First-principles data

## Ti3Se4Te2 in P-3m1, No. 164, antimony incorporated on the tellurium sublattice (SbTe), on 1 of 8 sublattice sites
PBE+D3(BJ) results
density of electronic states g(E) within roughly 0.4 eV on either side of the Fermi level: 0.425 states/eV per atom

## SnSi2Ge3 in P3m1, S substituting for Ge (next to 1 Ge and 3 Sn), 1 in 12
DFT-PBE results
density of electronic states g(E) within roughly 0.4 eV on either side of the Fermi level: 0.224 states/eV per atom

## Hf8AlGe3 in P422
TPSS results
density of electronic states g(E) within roughly 0.4 eV on either side of the Fermi level: 0.523 states/eV per atom

## hafnium zirconium nitride (HfZr2N3) in P-3m1, No. 164
DFT-r2SCAN results
density of electronic states g(E) within roughly 0.4 eV on either side of the Fermi level: 0.298 states/eV per atom

## ordered SnMoS3.5Se0.5 in Pm, No. 6, neutral selenium antisite on the molybdenum site (SeMo) (next to 6 S), 24-atom simulation cell
PBE+D3(BJ) results
density of electronic states g(E) within roughly 0.4 eV on either side of the Fermi level: 0.318 states/eV per atom

## Hf3SSe4Te in P3m1, No. 156, neutral selenium-site vacancy (VSe) (site 2 of 4), 36-atom simulation cell
optB88-vdW results
density of electronic states g(E) within roughly 0.4 eV on either side of the Fermi level: 0.290 states/eV per atom

## hafnium zirconium titanium nitride (HfZrTiN3) in P3m1, No. 156, carbon incorporated on the nitrogen sublattice (CN) (next to 3 Ti and 3 Zr), on 1 of 12 sublattice sites
LAK results
density of electronic states g(E) within roughly 0.4 eV on either side of the Fermi level: 0.315 states/eV per atom

## ordered Hf0.25Zr0.75C in Pm-3m, No. 221, neutral zirconium antisite on the hafnium site (ZrHf), 32-atom simulation cell
PW91 results
density of electronic states g(E) within roughly 0.4 eV on either side of the Fermi level: 0.154 states/eV per atom

## cesium silver fluoride (CsAgF3) in I4/mcm, No. 140
r2SCAN+SOC results
density of electronic states g(E) within roughly 0.4 eV on either side of the Fermi level: 0.254 states/eV per atom

## pyrite-type PdSe2, bismuth incorporated on the selenium sublattice (BiSe), on 1 of 16 sublattice sites
DFT-PBE results
density of electronic states g(E) within roughly 0.4 eV on either side of the Fermi level: 0.552 states/eV per atom

## Sn3Si3CGe5 in P3m1, No. 156
DFT-PBEsol results
density of electronic states g(E) within roughly 0.4 eV on either side of the Fermi level: 0.124 states/eV per atom

## ordered Ta0.375Nb0.625N in P3m1, No. 156, carbon incorporated on the nitrogen sublattice (CN) (site 7 of 8), 12.5% C-doped
DFT-PBEsol results
density of electronic states g(E) within roughly 0.4 eV on either side of the Fermi level: 0.222 states/eV per atom

## TaSiAs in P4/nmm, No. 129, aluminum incorporated on the silicon sublattice (AlSi), on 1 of 8 sublattice sites
DFT-PBEsol results
density of electronic states g(E) within roughly 0.4 eV on either side of the Fermi level: 0.241 states/eV per atom

## dhcp Al in P63/mmc, neutral H interstitial, 48-atom cell
DFT-PBEsol results
density of electronic states g(E) within roughly 0.4 eV on either side of the Fermi level: 0.377 states/eV per atom

## ordered TaWS3.5Se0.5 in P3m1, No. 156
optB88-vdW results
density of electronic states g(E) within roughly 0.4 eV on either side of the Fermi level: 0.327 states/eV per atom

## Ge7C in P3m1, No. 156, indium incorporated on the germanium sublattice (InGe) (site 5 of 7), on 1 of 28 sublattice sites
DFT (LDA) results
density of electronic states g(E) within roughly 0.4 eV on either side of the Fermi level: 0.168 states/eV per atom

## FeIn2S4 in I41/amd, Au substituting for Fe, 1 in 4
rSCAN results
density of electronic states g(E) within roughly 0.4 eV on either side of the Fermi level: 0.243 states/eV per atom
spin polarization near EF: -91.16 %
M_tot per cell: 13 Bohr magnetons
maximum local spin moment: 3.563 Bohr magnetons

## Ga2NP in R3m, No. 160, carbon incorporated on the phosphorus sublattice (CP), on 1 of 7 sublattice sites
DFT-PBEsol results
density of electronic states g(E) within roughly 0.4 eV on either side of the Fermi level: 0.108 states/eV per atom

## Pt3In7 intermetallic in Im-3m, No. 229, gallium incorporated on the indium sublattice (GaIn) (7-fold site), 7.14% Ga-doped
LDA+SOC results
remark: doubtful
density of electronic states g(E) within roughly 0.4 eV on either side of the Fermi level: 0.306 states/eV per atom

## TaSiC2 in P-4m2, No. 115
LAK results
density of electronic states g(E) within roughly 0.4 eV on either side of the Fermi level: 0.500 states/eV per atom

## SnSTe, freestanding sheet
r2SCAN+D3(BJ) results
density of electronic states g(E) within roughly 0.4 eV on either side of the Fermi level: 0.182 states/eV per atom

## Co3S4 in I41/amd, Al substituting for Co (6-fold site), 1 in 12
DFT (LDA) results
remark: doubtful
density of electronic states g(E) within roughly 0.4 eV on either side of the Fermi level: 0.702 states/eV per atom

## 1T'-MoTe2
r2SCAN+D3(BJ) results
density of electronic states g(E) within roughly 0.4 eV on either side of the Fermi level: 0.304 states/eV per atom

## NbMoSSe3 in P3m1, No. 156
optB86b-vdW results
remark: doubtful
density of electronic states g(E) within roughly 0.4 eV on either side of the Fermi level: 0.377 states/eV per atom